Simulation summary

At the PET-OMAD-S (machine-learned potential) level, Sc2ZrIn intermetallic [P4/mmm, #123] (under biaxial strain of -2% in the (001) plane) (remark: doubtful: it relaxed to a cell whose proportions differ from the given one's by over 8%) shows a total energy per atom referenced to zero strain of 1.616 meV per atom and a mean biaxial stress (tension positive) of -0.727 GPa.

According to MACE-MPA-0 (machine-learned potential), Sc2HfCu intermetallic [P4/mmm, #123] (-0.5% [001] uniaxial strain) has a total energy per atom referenced to zero strain of 0.108 meV per atom and a uniaxial tensile stress (negative in compression) of -0.377 GPa.